Computed values

Al9Ag2Cu4 in C2/m, #12 was studied in DFT-LDA (remark: doubtful: it includes the strain energy of another functional's geometry), where its energy relative to the C2 ordering equals 3.371 meV per atom.